Computed values

We ran r2SCAN on Au$_{3}$Pt$_{2}$La$_{2}$ (C2/m, monoclinic) and found that its 5d-projected local density of states at the Fermi level per eV per lanthanum atom is 0.51, its 4f-projected local density of states at the Fermi level per eV per lanthanum atom is 0.064, its 5d-projected local density of states at the Fermi level per eV per platinum atom is 0.19 and its 5d-projected local density of states at the Fermi level per eV per gold atom is 0.054.
We ran r2SCAN on Sr2InRhO6 (P21/c) and found that its average electron effective mass is 4.50 mₑ.
When In$_{4}$CaSr$_{2}$Ba (R$\bar{3}$m, rhombohedral) is calculated with r2SCAN, the real part of the relative permittivity at 633 nm is -9.6 and the imaginary part of the relative permittivity at 633 nm is 13.
When VKRbCl$_{6}$ (C2, monoclinic) is calculated with HSE06, the largest sphere-integrated V moment magnitude is 0.95 μB.
When AgInF4 (Cmmm) is calculated with r2SCAN, the number of 2p electrons per fluorine atom in filled states is 5.6 and the centroid of the occupied F 2p PDOS (E$_{VBM}$ = 0) is -4.25 eV.
We ran r2SCAN on ZrNbW14 (Cmmm) and found that its heat of formation is 0.0 eV atom⁻¹.
We ran r2SCAN+rVV10 on PtGeSeS$_{2}$ (C2/m, monoclinic) and found that its slope of E$_{g}$ versus pressure is -44.9 meV/GPa, its calculated volume deformation potential of the band gap a$_{V}$ is 1.07 eV, its calculated hydrostatic deformation potential of the lowest direct gap (dE/d ln V) is 1.07 eV and its bulk modulus is 23.8 GPa.
When Rh$_{2}$YB$_{2}$C (I4/mmm, tetragonal) is calculated with r2SCAN (remark: metallic, and in good metals electrons carry most of the heat), the electronic part of the thermal conductivity at 300 K derived from the electrical resistivity via the W–F law is 40 W/m-K, the ratio of bulk to shear moduli (K/G) is 3.82, the P-wave velocity V$_{P}$ is 6.23 km s⁻¹, the S-wave velocity V$_{S}$ is 2.75 km s⁻¹, the Debye sound velocity v$_{D}$ is 3.10 km s⁻¹, the T$_{D}$ is 400 K and the theoretical minimum κ$_{L}$ is 1.2 W/m-K.